| Crystal | Space group | System | Method | Remark | Result |
|---|---|---|---|---|---|
| Re-doped β-Ga₂O₃ (C2/m, 8.33% of Ga sites substituted, 3.2×10²¹ cm⁻³) | - | periodic array of neutral dopants, site beside 6 O, at the undoped r2SCAN lattice, no spin-orbit coupling | LAK on r2SCAN geometries | not checked against measurements; dopant states pin the Fermi level, so the carrier count is an estimate | magnetic moment per dopant 2.11 μB; magnetic moment on Re 1.78 μB; magnetic moment on Re's neighbors 0.14 μB |
| cubic Y2O3 | Ia-3 | Sb on Y's site, on the Y site with 6 O neighbours at a mean 2.28 Å, net spin 0 μB at charge -2 and 1 μB at charge -3 | DD-r2SCAN | a lower electronic state was found; it has rearranged away from the named sites; one charge is never the lowest (negative U); from an extrapolated curve; such values missed their lab check | relaxation energy (charge -3, from the geometry of charge -2) 2.01 eV |